First-principles data

LDA gives V2In3 [C2/m] (remark: doubtful: it includes the strain energy of another functional's geometry) a heat of formation of 0.13 eV atom⁻¹.
HSE06 predicts that ordered W0.5Mo0.5O2 [Cmmm] (uniaxially strained by -2.25% along [001]) has a DOS near E_F (about ±0.2 eV) of 0.207 states/eV per atom.
MACE-MPA-0 (machine-learned potential) gives Gd2Si2O7 [C2/m] ((100) in-plane biaxial strain of +0.75%) a wavenumber of the lowest-lying optical phonon at the Brillouin zone centre (negative if imaginary) of 73.75 cm-1.
r2SCAN gives KYSe2 [C2/m] a highest Gamma-point phonon wavenumber of the calculated cell of 221.1 cm-1.
LDA predicts that Co5As [Cmmm] (remark: doubtful: it includes the strain energy of another functional's geometry) has a heat of formation of -0.06 eV atom⁻¹.
PBEsol gives Cs2Li4Br5Cl [I-42m] (at p = 1 GPa) (remark: without LO-TO splitting) a highest Γ-point phonon frequency of 400 cm-1.
rVV10 predicts that Hf2PtSe6 [P-3m1] (in the Hf2PtS6 lattice) (remark: without LO-TO splitting) has a highest Γ-point phonon frequency of 240 cm-1.
r2SCAN gives ordered LaAl0.5Ga0.5O3 [R-3] a highest Gamma-point phonon wavenumber of the calculated cell of 745.7 cm-1.
HSE06 gives BeS [P42/mnm] (-0.5% uniaxial strain along [001]) a calculated band gap of 4.34 eV. In experiments on unstrained BeS (F-43m), the band gap is 5.5 eV.
HSE06 gives ScGaAlN3 [I4mm] a lattice parameter a of 3.050 Å, a length of lattice vector c of 12.61 Å, a crystal density of 5.199 g/cm³, a ⟨d_NN⟩ of 2.024 Å, a shortest Sc–X distance (X in the first shell) of 2.158 Å and a longest Sc bond length in the first coordination shell of 2.199 Å.
PBEsol predicts that BaCrNiAs2 [I-4m2] (at p = 4 GPa) has a DOS near E_F (about ±0.2 eV) of 0.516 states/eV per atom, a spin polarization ratio near the Fermi energy of 36.59 % and a largest local magnetic moment (spin contribution) of 1.938 μ_B.
r2SCAN predicts that ordered ZnGeP1.5Sb0.5 [C2] has a mean distance d_avg of the 4 nearest atoms from the Sb site of 2.588 Å.
LAK gives BaRuGa3 [I4mm] a volume of 26.3 Å3/atom.
TM predicts that Pt2CuAl [P4/mmm] has a volume of 13.6 Å3/atom.
TASK gives ordered In0.2Al0.8As0.6Sb0.4 [Imm2] an orientationally averaged effective hole mass (harmonic average) of 0.255 m_0.
SevenNet-0 (machine-learned potential) predicts that V3Cr4W5 [Imm2] has a B_0 of 291 GPa.
HSE06 predicts that Ga2ZnSnN4 [Pm] has a calculated direct gap E_g,dir of 1.514 eV.
PET-MAD-S 1.6 (machine-learned potential) predicts that Y2PtPd [Fm-3m] has a G_Hill of 29.95 GPa, a Hill-averaged Young's modulus of 80.24 GPa, a stiffness matrix element C11 of 124.0 GPa, a stiffness matrix element C12 of 63.18 GPa, a stiffness matrix element C44 of 29.65 GPa and an isotropic Poisson ratio (VRH) of 0.340.
HSE06 predicts that Pd3NiSi2 [P-4m2] (remark: doubtful) has a DOS near E_F (about ±0.2 eV) of 0.388 states/eV per atom.
r2SCAN+SOC gives Y6Sb3Te2Se [C2/m] a heat of formation of -1.59 eV atom⁻¹.
r2SCAN+rVV10 gives Cd2Be3S2Te3 [R3m] an orientationally averaged effective hole mass (harmonic average) of 0.394 m_0.
PBE0 predicts that double perovskite Ba2ScNbO6 [Fm-3m] has a calculated direct gap E_g,dir of 4.961 eV.
HSE06 predicts that MnPbF6 [P-1] (on the lattice of MnSnF6) has a net magnetic moment μ of 0.00 μ_B/atom.
PET-MAD-S 1.6 (machine-learned potential) gives Ca4AuCu [I422] a volume of 28.9 Å3/atom.
EAM (force field) gives B20 PtAl [P213] (+2.25% shear strain between [110] and [001]) an elastic strain energy of 0.491 meV/atom and a τ of 0.471 GPa.
PET-OMAD-S+D3(BJ) (machine-learned potential) gives Cd2PbZnSe4 [I-42m] a heat of formation of -0.41 eV atom⁻¹.
r2SCAN gives Zr3HfN2 [Amm2] (on the lattice of Zr3TiN2) a DOS near E_F (about ±0.2 eV) of 0.436 states/eV per atom, a polarization-averaged intraband plasma energy of 4.081 eV and a (ρλ)_avg over directions of 14.53 10⁻¹⁶ Ω m².
LDA gives Mn9Co2Pt [P-3m1] a DOS near E_F (about ±0.4 eV) of 1.359 states/eV per atom.
PBEsol predicts that CuAl2-type AgIn2 has a wavenumber of the lowest-lying optical phonon at the Brillouin zone centre (negative if imaginary) of 51.71 cm-1.
PBEsol gives CoGeSi [F-43m] a heat of formation of -0.35 eV atom⁻¹.
r2SCAN gives Mo2CrMn3 [R-3m] (under biaxial strain of +1% in the (0001) plane, other dimensions fixed) a wavenumber of the lowest-lying optical phonon at the Brillouin zone centre (negative if imaginary) of 129.7 cm-1.
r2SCAN gives MgIn2SeSTe2 [P1] (remark: without LO-TO splitting) a highest Γ-point phonon frequency of 315 cm-1.